DFT results

Formula  Case  Method  Remark  (0/−1) acceptor level above the valence band [eV]  (0/−1) acceptor level below the conduction band [eV]
m-HfO2  S–vacancy complex (S_O–V_O), O sites: CN = 3 to Hf, d_avg = 2.08 Å, and CN = 3 to Hf, d_avg = 2.08 Å, M = 0 μB (q = 0), 1 μB (q = -1), metastable at q = 0  HISS  one charge is never the lowest (negative U); this method missed its lab check  6.06  0.51